Simulation summary

Q: What does r2SCAN give for S at the (21-31) twin boundary in hcp Ru (substituting on the most open Ru site, one solute atom per 0.93 nm²) (remark: this method missed its lab check)?
A: The energy of the segregated solute minus that of the solute on a substitutional site in bulk Ru is -2.00 eV.